DFT results

According to DFT-PBEsol, CdBaSb2 (space group No. 139) ((001) in-plane biaxial strain of -1.5%) has a strain perpendicular to the (001) plane of 1.463 %. According to r2SCAN+D3(BJ), ZnCdCl2Br2 (space group No. 8) ((100) in-plane biaxial strain of +3%) has a calculated minimum direct band gap of 3.640 eV. At the DFT-PBEsol level, CsNaNb2O6 (space group P4/mmm) (remark: doubtful) shows a directional harmonic mean hole mass ⟨1/m_h*⟩⁻¹ of 0.943 m0. At the PBE+SOC level, CuAu-ordered Ga2PAs ((001) in-plane biaxial strain of -3%) shows a volume per atom of 21.8 Å^3/atom.